First-principles data

SnZr2TeS2Se3, sheet by HSE06 (remark: doubtful: the result may owe much to the strain of another method's geometry) => computed E_g 0.00 eV